Computed values

trigonal MgMnTe2 (P-3m1)
functional: DFT-PBEsol
remark: not the ground state
net magnetic moment μ: 1.23 μB/atom